Compound, Space group, Case, Theory, Remark, Result
"bare Au(100) following fluorine adsorption, 17.8 × 10¹⁴ cm⁻² F added", -, "removal of one surface atom as AuF3(g), 1.34 nm^2 surface supercell", rev-vdW-DF2//r²SCAN+rVV10, "not checked against measurements; a rebuilt layer, which a real surface needn't reach; an upper bound", "removal energy (at the easiest site found, with any ligands taken from the surface) 2.09 eV"
hexagonal La2O3, P-3m1, "Co on La's site, charge -2, spin 1, about C1 symmetry, nucleus: La with 7 O at 2.36 to 2.74 Å and 1 Co at 3.08 Å, 3.08 Å from the atom with the most spin", HSE06 hybrid DFT, -, net spin on the atom (in its Voronoi cell) -0.013 electrons; net p spin on the atom (in its PAW sphere) -0.001 electrons; net d spin on the atom (in its PAW sphere) -0.005 electrons; net f spin on the atom (in its PAW sphere) -0.002 electrons
S replacing Rh at the coincidence interface of RhAl(110) with O-terminated α-quartz SiO2(0001), -, "one impurity atom per 1.25 nm², near-coincidence match of 10:6 surface cells, in-plane rotation 0°, misfit accommodated by straining SiO2 0.9% and -1.1%", DFT (PBEsol), "the same calculation in r2SCAN missed its lab check; an idealized interface, with no sites tried inside the SiO2; the partner has distorted; the fracture surfaces are metastable; the conductor would break within itself first; the bare oxygen-rich face may have a lower form", Rice-Wang change in the work of separation per solute atom (negative if embrittling) (solute on the RhAl fracture surface) -0.88 eV
interstitial C close to the interfaces between SiO2 and both polar basal faces of 4H-SiC (model 3), -, "1.3 Å past interface 1 into amorphous SiO2 on the 4H-SiC(0001) Si face, bonds to 1 O and 1 Si when charged +2, to 1 O and 2 Si when charged -2", HSE06 hybrid DFT, one site in one model; one charge is only metastable; includes a wider rearrangement of the stack; this method missed its lab check, transition level above valence band of 4H-SiC (+2/+1) -0.12 eV; transition level below conduction band of 4H-SiC (+2/+1) 3.26 eV; transition level above valence band of amorphous SiO2 (+2/+1) 2.44 eV; transition level below conduction band of amorphous SiO2 (+2/+1) 5.03 eV; transition level above valence band of 4H-SiC (-1/-2) 3.41 eV; transition level below conduction band of 4H-SiC (-1/-2) -0.27 eV
monoclinic hafnium dioxide, -, "complex formed by a calcium-for-hafnium substitution and the copper interstitial (Ca_Hf–Cu_i), charge 0, spin 1/2, about C1 symmetry, nucleus: O with 1 Cu at 1.90 Å, 2 Hf at 2.06 to 2.14 Å and 1 Ca at 2.33 Å, 1.9 Å from the atom with the most spin", r²SCAN on HSE06 geometries, in a test radical the isotropic part was over 25% off the all-electron value, isotropic ¹⁷O hyperfine coupling a -46.7 MHz; axial ¹⁷O hyperfine coupling b (A∥ = a + 2b) -16.8 MHz
isolated Mn adatom on Pt(100), -, -, RPBE, the same calculation in r2SCAN+rVV10 missed its lab check on metal adatoms, adsorption energy from the free atom (negative if bound) -4.199 eV
bare Nb(110) substrate, -, "ordered monolayer of the carboxylic acid C7H6O2 (R-COOH → RCOO* + ½ H2, R = phenyl), coverage 3.72 molecules nm⁻², 2 per surface cell", rev-vdW-DF2, "a carboxylate has bent over, and binds through its carbon too", mean number of bonds to the surface 8 per molecule; mean bond length from the molecule's O to the surface's Nb 2.22 Å; mean bond length from the molecule's C to the surface's Nb 2.50 Å
gas-phase reaction WBr5 + CH3CH2OH → W(CH3CH2O)Br4 + HBr, -, -, PW6B95-D3(BJ)//ωB97X-D3(BJ), the same calculation in ωB97M-V missed its lab check on activation energies; strong spin-orbit coupling is left out, "activation enthalpy at 298 K (from separated reactants, doublet path) -5.9 kJ/mol"
reaction Ru(PhEt)(chd)* → Ru(cyclo[CH2CHCHCHCHCH])(PhEt)* + H* on Ru(10-15) precovered with 5.9 O per nm², -, "1.69 nm² cell, PhEt: ethylbenzene, chd: 1,3-cyclohexadiene", harmonic transition-state theory on optB88-vdW//rev-vdW-DF2, "the same calculation in rev-vdW-DF2 missed its lab check on clean surfaces' barriers; a bond is so stretched that an adsorbate may be little more than its pieces; the layer rearranges into a higher form than its reference, and a lower one may exist; the search may have missed a lower arrangement of the layer; may be too fast, as any rise to the separated fragments isn't counted", log10 of the forward rate constant in s⁻¹ (200 °C) 12.1; log10 of the forward rate constant in s⁻¹ (300 °C) 12.2; log10 of the forward rate constant in s⁻¹ (400 °C) 12.3
bare (110) facet of GaP, -, "etch step *Ga + *PH2 + HCl(g) → *Ga-Cl + PH3(g) (HCl turning PH2 into PH3; once the site has reacted with 2 HCl), 1.25 nm^2 surface supercell", transition-state theory on r²SCAN+rVV10, not checked against measurements; a lower path may exist; the products lie above the transition state; the saddle may be that of another motion, "log10 of the rate of crossing the barrier in s⁻¹ (from the gas at 1 Torr, per free site, 25 °C) -3.8; log10 of the rate of crossing the barrier in s⁻¹ (from the gas at 1 Torr, per free site, 250 °C) -0.9; log10 of the rate of crossing the barrier in s⁻¹ (from the gas at 1 Torr, per free site, 600 °C) 0.8; log10 of the rate constant of crossing the barrier in s⁻¹ (from the adsorbed state, 25 °C) 1.2; log10 of the rate constant of crossing the barrier in s⁻¹ (from the adsorbed state, 250 °C) 6.3; log10 of the rate constant of crossing the barrier in s⁻¹ (from the adsorbed state, 600 °C) 9.1"
tetragonal (P42/nmc) HfO2 with N on 3.12% of the anion sites and F on 3.12% of the anion sites, -, "stress-free, Hf32O60N2F2 cell", DFT-LDA, "the same calculation in r2SCAN+rVV10 missed its lab check; the tetragonal cell is distorted, and is tetragonal only on average", energy relative to the polar Pca21 phase 57.4 meV per formula unit
"Pd at the Mo/TiN coincidence phase boundary, (110) plane of Mo against the N-terminated (111) plane of TiN", -, "one impurity atom per 0.98 nm², near-coincidence match of 14:13 surface cells, in-plane rotation 0.8°, misfit accommodated by straining TiN 0.2% and -2.7%", RPBE, "not checked against measurements; an idealized interface, with no sites tried inside the TiN", segregation energy from a substitutional site in bulk Mo (negative if bound) (most stable site) -0.74 eV
DEA fragmentation e⁻ + Y(iPr)Cl2 → iPr⁻ + YCl2 in the gas phase, -, -, CCSD(T)//ωB97X-D3(BJ), not checked against measurements, thermochemical threshold energy at 0 K 2.89 eV
amorphous In-Zn oxide (In:Zn = 5:1), -, "In atom (bonded to 6 O at 2.10 to 2.42 Å), defect-free, quenched sample 5", HSE06 on r²SCAN geometries, "such values missed their lab check, which had only other elements; a learned potential made the glass; the sign means little, as η is near 1", quadrupole coupling C_Q of ¹¹⁵In 186 MHz
HfO2/SiO2 dielectric stack on the (001) surface of Si0.75Ge0.25 constrained in plane to the Si lattice constant, -, O atom (bonded to 1 Si at 1.60 Å and 1 Hf at 1.93 Å with an angle of 130°; 2.8 Å from the defect's centre; 2.4 Å into the amorphous SiO2 from the SiO2/HfO2 interface nearest the channel's lower face) at interstitial H (charge -1; 2.0 Å into the amorphous SiO2 from the Si0.75Ge0.25/SiO2 interface at the channel's lower face) in a stack, r²SCAN ΔSCF on HSE06 geometries, atoms' shifts narrowly missed their lab check; one small model of the interface; the alloy is an ordered stand-in; atoms move off their sites, core-level O 1s binding-energy shift (relative to the mean line inside the amorphous SiO2 on the channel's upper face without the defect) -1.88 eV
wurtzite aluminium nitride, -, "antimony-for-nitrogen substitution (SbN), charge -1, spin 1/2, about Cs symmetry, nucleus: Al with 4 N at 1.86 to 1.90 Å, 4.92 Å from the atom with the most spin, mean of 2 alike", DD-PBE0 on HSE06 geometries, "the sign means little, as η is near 1", quadrupole coupling eQVzz/h of ²⁷Al -2.41 MHz
alpha-quartz silicon(IV) oxide, -, "complex formed by an arsenic-for-silicon substitution and a gallium-for-silicon substitution (AsSi–GaSi), charge -1, spin 1/2, about C1 symmetry, nucleus: Si with 4 O at 1.60 to 1.63 Å, 2.96 Å from the atom with the most spin", DD-PBE0 on HSE06 geometries, this charge is never the stable one; the isotropic part lacks core polarization, isotropic ²⁹Si hyperfine coupling a 14.7 MHz; axial ²⁹Si hyperfine coupling b (A∥ = a + 2b) -0.54 MHz
Al2O3/Ge(001) interface, -, Al atom (bonded to 5 O at 1.77 to 2.07 Å; 3.6 Å from the defect's centre; 4.4 Å into the amorphous Al2O3 from the interface) at an O vacancy (charge 0; 3.5 Å into the amorphous Al2O3 from the interface) in a stack, HSE06 ΔSCF, atoms' shifts narrowly missed their lab check; one small model of the interface; the frozen core made Al's shifts 12% off in test molecules, core-level Al 2p binding-energy shift (relative to the mean line inside the amorphous Al2O3 without the defect) -0.51 eV
(100)-oriented Si0.5Ge0.5 with a 2×1 surface whose dimer atoms each carry one H, -, "etch step (*Si)Si(OH)3 + H2O(g) → *SiH + Si(OH)4(g) (H2O breaking the last Si-Si back bond; once the site has reacted with 2 H2O), Si site with initial bond lengths Si–O 1.63, 1.64, 1.64 Å and Si–Si 2.35 Å, 2.35 Å bond cleaved, 1.22 nm² cell", HSE06-D3(BJ)//r²SCAN+rVV10 with a ωB97M-V cluster correction, not checked against measurements; one random arrangement of the alloy, adsorption energy before reaction (negative if bound) -0.40 eV
wolfram (W), Pm-3n, Li impurity, r2SCAN meta-GGA, this method missed its lab check, "equilibrium activation energy of diffusion as an interstitial, from its most stable site 3.57 eV"
amorphous ZrF4, -, "ligand transfer F* + AlCl(CH3)2 → Cl* + AlF(CH3)2, which hands Cl to a top Zr atom (originally bonded to 6 F), 1.39 nm² cell", r²SCAN+rVV10, one site of one small amorphous model, Bader charge of the reacting F atom at the transition state -0.86 e; Bader charge of the reacting Zr atom at the transition state 2.83 e; Bader charge of the reacting Al atom at the transition state 2.40 e; Bader charge of the reacting Cl atom at the transition state -0.62 e
Al8 As7 Sb1, F-43m, "molybdenum-for-aluminum substitution (MoAl), ordered alloy, 16e site, first shell of 3 As and 1 Sb atoms, mean neighbour distance 2.49 Å", HSE06 hybrid DFT, -, emission width at 300 K (hole capture at charge 0) 0.26 eV
adsorbate-free Cu(100), -, "surface Cu atom (bonded to 8 Cu, and to O of the adsorbate; level with the adsorbate-free surface's top heavy atom; one of 6 alike) beside reacted H2O2 (split into 2 × OH (on Cu)), adsorbed at a surface density of 0.99 × 10¹⁴ per cm²", r²SCAN+rVV10, other products may be lower, shortest bond length Cu-Cu 2.47 Å; longest bond length Cu-Cu 2.59 Å; bond length Cu-O (to the adsorbate) 2.15 Å
"MgZnO2(Pmc21):In_Zn 6.25%, 1.3×10²¹ cm⁻³", -, "ordered alloy, periodically repeated neutral dopants, lattice constants fixed at the undoped r2SCAN values, no SOC", HSE06 on r²SCAN geometries, not checked against measurements, "band velocity relative to the undoped band's (corrected for the array's band folding, at the Fermi surface) 1.01; spectral weight kept by the unfolded band (at the Fermi surface) 80 %; share of the band on In (at the Fermi surface) 18 %; share of the band on the replaced atom before doping (at the Fermi surface) 1.9 %"